## amorphous form of In2O3, In atom (with a share of the trapped electrons; neighbours O at 2.07, 2.07, 2.23 and 2.47 Å; nearest metal In at 2.84 Å; 1.63 Å from the defect) at an O vacancy with one H 2.1 Å away (charge -1; as H on metal; the missing O was bonded to 3 In; the metals nearest to the vacant site are In at 1.6 Å, In at 1.8 Å, In at 2.1 Å, In at 3.6 Å and In at 3.8 Å)
r²SCAN results
remark: not checked against measurements; a learned potential made the glass; it may ionize in a larger cell; metals trap two of the electrons, and in HSE06 such forms are almost never as stable as charge +1; without the cell's charged background, about 0.2 eV higher per unit of positive charge; with the core hole its sign may differ
initial-state indium 1s core-electron binding energy minus its mean value in the film without defects: 0.16 eV
defect-induced initial-state shift in the In 1s binding energy of the same atom: 0.34 eV

## amorphous oxide of In and Zn in the atomic ratio 5:1, In atom (bonded to 6 O; 2.57 Å from the defect) at interstitial H (charge +1; as a hydroxyl; nearest metals Zn at 2.5 Å, In at 2.6 Å, In at 2.6 Å, In at 3.0 Å and Zn at 3.2 Å)
r²SCAN results
remark: not checked against measurements; a learned potential made the glass; without the cell's charged background, about 0.2 eV higher per unit of positive charge; with the core hole its sign may differ
initial-state indium 1s core-electron binding energy minus its mean value in the film without defects: -0.42 eV
defect-induced initial-state shift in the In 1s binding energy of the same atom: 0.31 eV

## amorphous oxide with a metal composition of In:Ga:Zn = 10:1:1, In atom (bonded to 6 O; 3.47 Å from the defect) at an O vacancy with one H 3.6 Å away (charge -1; as H on metal; the missing O was bonded to 3 In and 1 Zn; the metals nearest to the vacant site are In at 1.7 Å, In at 2.0 Å, In at 2.3 Å, In at 3.5 Å and In at 3.9 Å)
r²SCAN results
remark: not checked against measurements; a learned potential made the glass; it may ionize in a larger cell; metals trap two of the electrons, and in HSE06 such forms are almost never as stable as charge +1; without the cell's charged background, about 0.2 eV higher per unit of positive charge; with the core hole its sign may differ
initial-state indium 1s core-electron binding energy minus its mean value in the film without defects: -0.05 eV
defect-induced initial-state shift in the In 1s binding energy of the same atom: -0.04 eV

## amorphous oxide of In and Ga in the atomic ratio 3:1, In atom (bonded to 5 O; to 6 O without the defect; 2.50 Å from the defect) at an O vacancy (charge 0; the missing O was bonded to 2 In and 2 Ga; nearest metals Ga at 1.7 Å, In at 2.3 Å, Ga at 2.4 Å, In at 2.5 Å and Ga at 3.5 Å)
r²SCAN results
remark: not checked against measurements; a learned potential made the glass; the structure isn't a minimum in HSE06; it may ionize in a larger cell; with the core hole its sign may differ
initial-state indium 1s core-electron binding energy minus its mean value in the film without defects: 0.08 eV
defect-induced initial-state shift in the In 1s binding energy of the same atom: 0.17 eV

## amorphous In-Ga-Zn oxide (In:Ga:Zn = 2:1:3), In atom (bonded to 6 O; 3.94 Å from the defect) at an O vacancy holding one H (charge -1; as H on metal; the missing O was bonded to 1 Ga and 3 Zn; nearest metals Ga at 1.8 Å, Zn at 1.9 Å, Zn at 2.5 Å, Zn at 2.9 Å and Zn at 3.3 Å)
r²SCAN results
remark: not checked against measurements; a learned potential made the glass; it may ionize in a larger cell; metals trap two of the electrons, and in HSE06 such forms are almost never as stable as charge +1; without the cell's charged background, about 0.2 eV higher per unit of positive charge; with the core hole its sign may differ
initial-state indium 1s core-electron binding energy minus its mean value in the film without defects: -0.30 eV
defect-induced initial-state shift in the In 1s binding energy of the same atom: -0.08 eV

## amorphous oxide of In and Ga in the atomic ratio 1:1, In atom (bonded to 5 O; 3.98 Å from the defect) at an O vacancy with one H 3.2 Å away (charge -1; as H on metal; the missing O was bonded to 3 In and 1 Ga; the metals nearest to the vacant site are Ga at 1.7 Å, In at 1.8 Å, In at 2.5 Å, Ga at 3.6 Å and Ga at 3.7 Å)
r²SCAN results
remark: not checked against measurements; a learned potential made the glass; metals trap two of the electrons, and in HSE06 such forms are almost never as stable as charge +1; without the cell's charged background, about 0.2 eV higher per unit of positive charge; with the core hole its sign may differ
initial-state indium 1s core-electron binding energy minus its mean value in the film without defects: 0.42 eV
defect-induced initial-state shift in the In 1s binding energy of the same atom: 0.02 eV

## amorphous oxide of In and Zn in the atomic ratio 2:1, In atom (with a share of the trapped electrons; neighbours O at 2.13, 2.15, 2.25 and 2.25 Å; nearest metal In at 2.81 Å; 1.94 Å from the defect) at an O vacancy holding one H (charge -1; as H on metal; the missing O was bonded to 3 In and 1 Zn; nearest metals In at 1.9 Å, In at 2.1 Å, In at 2.6 Å, Zn at 2.7 Å and In at 2.9 Å)
r²SCAN results
remark: not checked against measurements; a learned potential made the glass; it may ionize in a larger cell; metals trap two of the electrons, and in HSE06 such forms are almost never as stable as charge +1; without the cell's charged background, about 0.2 eV higher per unit of positive charge; with the core hole its sign may differ
initial-state indium 1s core-electron binding energy minus its mean value in the film without defects: 0.48 eV
defect-induced initial-state shift in the In 1s binding energy of the same atom: 0.23 eV

## amorphous oxide with a metal composition of In:Ga:Zn = 5:1:6, In atom (bonded to 6 O; 3.82 Å from the defect) at interstitial H (charge -1; as H on metal; nearest metals Zn at 1.6 Å, In at 2.0 Å, In at 3.3 Å, In at 3.3 Å and Zn at 3.4 Å)
r²SCAN results
remark: not checked against measurements; a learned potential made the glass; usually not the lowest form at this charge; without the cell's charged background, about 0.2 eV higher per unit of positive charge; with the core hole its sign may differ
initial-state indium 1s core-electron binding energy minus its mean value in the film without defects: 0.01 eV
defect-induced initial-state shift in the In 1s binding energy of the same atom: 0.11 eV